Q: What does DFT (r2SCAN) give for an In atom (neighbours O at 2.09, 2.11, 2.14, 2.14 and 2.29 Å; nearest metal Ga at 3.08 Å; 3.05 Å from the defect) at an O vacancy holding two H (charge +1; as H2; the missing O was bonded to 1 Ga and 2 Zn; nearest metals Ga at 1.8 Å, Zn at 2.6 Å, Zn at 2.8 Å, In at 3.1 Å and Ga at 3.7 Å) in amorphous InGaZnO4 of low density (4.75 g/cm³) (remark: a learned potential made the glass; the structure isn't a minimum in HSE06; this form is never the stable one in HSE06)?
A: The s-orbital spin population in the atom's PAW sphere is -0.001 electrons, the atomic p spin population (PAW sphere) is -0.002 electrons and the d-orbital spin population in the atom's PAW sphere is 0.001 electrons.